DFT results

Formula; Symmetry; Case; Functional; Remark; Result; experiment
WTiSi2; Pmc21, no. 26; uniaxial strain ε = +1% along [001]; GGA-PBE; -; average DOS within approximately ±0.2 eV of the Fermi level 0.711 states/eV per atom; -
ThC; Fm-3m, no. 225; in the ThN lattice; LDA (VWN); -; "average DOS within approximately ±0.2 eV of the Fermi level 0.603 states/eV per atom; Fermi velocity averaged over the Fermi surface 5.298 10⁵ m/s"; -
SrRu2SnO6; P4/mmm, no. 123; under 8 GPa pressure; GGA-PBE; doubtful: the k-mesh, or the interpolation on it, may be too coarse; average DOS within approximately ±0.2 eV of the Fermi level 0.876 states/eV per atom; -
LiBaTiH6; F-43m, no. 216; -; DFT-LDA; -; "average DOS within approximately ±0.2 eV of the Fermi level 0.701 states/eV per atom; spin polarization near the Fermi level 99.94 %; largest on-site spin moment 0.754 μB"; -
Pt2Pd3RuSi3; Pm; -2.25% uniaxial strain along [100]; revTPSS; -; average DOS within approximately ±0.2 eV of the Fermi level 0.400 states/eV per atom; -
TaMo; Pm-3m; +3.6% shear strain between [001] and [110]; GGA-PBEsol; -; "average DOS within approximately ±0.2 eV of the Fermi level 0.586 states/eV per atom; Fermi velocity averaged over the Fermi surface 7.979 10⁵ m/s; shear stress component 2.135 GPa"; -
NbSSe; P-6m2, no. 187; -; MS2; -; average DOS within approximately ±0.2 eV of the Fermi level 0.840 states/eV per atom; -
MgAg6; I4/mmm; -1% uniaxial strain along [100]; GGA-PBEsol; -; "average DOS within approximately ±0.2 eV of the Fermi level 0.280 states/eV per atom; energy relative to the unstrained structure 0.251 meV per atom; uniaxial tensile stress (negative in compression) -0.663 GPa"; -
Ag2PdSn; P4/nmm, no. 129; in the Ag2NiSn lattice; GGA-PBEsol; -; average DOS within approximately ±0.2 eV of the Fermi level 0.344 states/eV per atom; -
V2MnFe; P4/mmm, no. 123; -; DFT-LDA; -; "average DOS within approximately ±0.2 eV of the Fermi level 1.110 states/eV per atom; Fermi velocity averaged over the Fermi surface 2.259 10⁵ m/s; spin polarization near the Fermi level 22.89 %; largest on-site spin moment 0.322 μB"; -
CrVS4; P2/m, no. 10; -; GGA-PBE; -; "average DOS within approximately ±0.2 eV of the Fermi level 0.551 states/eV per atom; spin polarization near the Fermi level -7.47 %; largest on-site spin moment 2.393 μB"; -
NiFe; P4mm, no. 99; (001) plane strained biaxially by -1.5%, remaining dimensions unchanged; GGA-PBE; -; "average DOS within approximately ±0.2 eV of the Fermi level 0.731 states/eV per atom; spin polarization near the Fermi level -37.10 %; largest on-site spin moment 2.590 μB; energy relative to the unstrained structure 6.842 meV per atom; average in-plane stress (tensile positive) -6.133 GPa"; unstrained Fe0.5Ni0.5 (alloy, Fm-3m): ordered moment 2.6 μB (for Fe, neutron diffraction and magnetometry)